First-principles data

* Sr5Co2N4 (space group P4/ncc): r2SCAN calculated minimum direct band gap 0.53 eV
* Ba3F2O5Y2 (space group I4/mmm): r2SCAN calculated minimum direct band gap 4.27 eV
* BiAlO3 (bismuth aluminum oxide) (space group R3m): r2SCAN calculated minimum direct band gap 3.55 eV, calculated E_g (with SOC) 2.86 eV
* iron metagermanate clinopyroxene: r2SCAN+U calculated minimum direct band gap 1.22 eV
* Sr2Cu2ZrS5 (space group C2/m): r2SCAN calculated minimum direct band gap 0.51 eV
* LiSrP (space group P63/mmc): r2SCAN calculated minimum direct band gap 1.87 eV
* LaMgAuP2 (lanthanum magnesium gold phosphide) (space group P3m1): r2SCAN calculated minimum direct band gap 1.14 eV, calculated E_g (with SOC) 0.57 eV
* Mn3O14P4Sr (space group P2_1/c): r2SCAN+U calculated minimum direct band gap 4.35 eV